DFT results

| crystal | symmetry | system | functional | average volume per atom [Å³ per atom] |
|---|---|---|---|---|
| IrAl2 | Fm-3m | +2% uniaxial strain along [111] | r2SCAN-L | 16.8 |
| YMoN2 | #166 | - | SCAN+rVV10 | 11.7 |
| Ga4Al3P6As | #160 | -1% biaxial strain in the (10-10) plane | PBEsol | 20.3 |
| Zr2VGe6 | #21 | - | BLYP | 18.6 |
| NiIrCu6 | #123 | +2% biaxial strain in the (001) plane | r²SCAN | 11.8 |
| BaSr2Ti3O9 | #123 | - | LDA+U | 12.0 |
| MgHgSe2 | P1 | - | r²SCAN | 27.8 |
| ordered SrCaSi0.5Ge0.5 | #74 | -1.5% biaxial strain in the (001) plane | r²SCAN | 31.0 |